{"formula": "Bi4TeSeS", "sg": "#160", "case": "superlattice, 1/1 stacking", "xc": "rVV10", "average volume per atom [A^3/atom]": 32.4}
{"formula": "Pd2CuNiIn4Bi2", "sg": "#156", "case": "superlattice, 1/1 stacking", "xc": "MACE-MPA-0 (machine-learned potential)", "average volume per atom [A^3/atom]": 21.5}
{"formula": "MgSiAsP", "sg": "#24", "case": "superlattice, 1/1 stacking", "xc": "DFT-HSE06", "average distance between As and its 4 nearest neighbours [Å]": 2.471}
{"formula": "Lu2MnNi2", "sg": "Immm", "xc": "DFT-r2SCAN", "D(E) averaged from about 0.4 eV below to about 0.4 eV above E_F [states/eV per atom]": 0.703, "spin polarisation of the electronic states near the Fermi level [%]": -17.14, "maximum local spin moment [μ_B]": 3.815}